Compound; Space group; Case; Functional; Result
GeSiO4; C2; +1.5% biaxial strain in the (001) plane, other dimensions held; DFT (PBE); "nearest-neighbor distance averaged over all atoms 1.658 Å; shortest O nearest-neighbour distance 1.618 Å; longest O bond length in the first coordination shell 1.757 Å"
tetragonal palladium arsenide (Pd3As); I-4, tetragonal; lattice fixed to that of Pd3P; DFT (LDA); "nearest-neighbor distance averaged over all atoms 2.418 Å; average distance from the As site to its 9 nearest neighbors 2.471 Å"
monoclinic strontium scandium tantalum oxide (Sr2ScTaO6); C2/c, monoclinic; (001) biaxial strain, ε∥ = +1.5%, ε⊥ = 0; DFT (PBEsol); "nearest-neighbor distance averaged over all atoms 2.129 Å; shortest Sc nearest-neighbour distance 2.087 Å; longest Sc bond length in the first coordination shell 2.120 Å"
hexagonal Ge2Pt6Si; P-6, hexagonal; (11-20) biaxial strain, ε∥ = -2.4%, ε⊥ = 0; DFT (r2SCAN); "nearest-neighbor distance averaged over all atoms 2.446 Å; shortest Pt nearest-neighbour distance 2.364 Å; longest Pt bond length in the first coordination shell 2.939 Å"
rhombohedral intermetallic Li4In2PbSn; R-3m, rhombohedral; lattice fixed to that of Li4Cd2PbSn; DFT (PBE); "nearest-neighbor distance averaged over all atoms 2.912 Å; average distance from the In site to its 14 nearest neighbors 3.135 Å"
monoclinic sodium silver fluoride (Na5AgF6); P2/m, monoclinic; uniaxial [100] strain of +2.4%, laterally clamped; DFT (PBE); "nearest-neighbor distance averaged over all atoms 2.365 Å; shortest Ag nearest-neighbour distance 2.467 Å; longest Ag bond length in the first coordination shell 2.519 Å"
PtZrSe4; -; sheet; DFT (PBEsol); "nearest-neighbor distance averaged over all atoms 2.562 Å; thickness d from the bottommost to the topmost atom 3.231 Å; a 3.715 Å; lattice parameter b 6.039 Å; average distance from the Pt site to its 6 nearest neighbors 2.538 Å"
NaCl-type tin arsenide; -; +2.4% [110]/[001] shear strain; DFT (PBEsol); "nearest-neighbor distance averaged over all atoms 2.859 Å; shortest As nearest-neighbour distance 2.859 Å; longest As bond length in the first coordination shell 2.859 Å"
Al4TeSSe2; -; sheet; DFT (PBEsol); "nearest-neighbor distance averaged over all atoms 2.429 Å; thickness d from the bottommost to the topmost atom 5.163 Å; a 3.767 Å; lattice parameter b 6.488 Å; average distance from the Al site to its 4 nearest neighbors 2.498 Å"
cubic Sb2Te3Y4; P-43m, cubic; lattice fixed to that of Y4As2Te3; DFT (r2SCAN); "nearest-neighbor distance averaged over all atoms 3.000 Å; average distance from the Sb site to its 4 nearest neighbors 3.032 Å"
trigonal ordered Cd0.75Mg0.25Se0.75Te0.25; P3m1, trigonal; uniaxial [11-20] strain of +1.5%, laterally clamped; DFT (PBEsol); "nearest-neighbor distance averaged over all atoms 2.647 Å; shortest Te nearest-neighbour distance 2.745 Å; longest Te bond length in the first coordination shell 2.817 Å"
rhombohedral ordered Ta0.8Nb0.2C; R-3m, rhombohedral; (0001) biaxial strain, ε∥ = -1.5%, ε⊥ = 0; DFT (PBE); "nearest-neighbor distance averaged over all atoms 2.214 Å; shortest C nearest-neighbour distance 2.207 Å; longest C bond length in the first coordination shell 2.225 Å"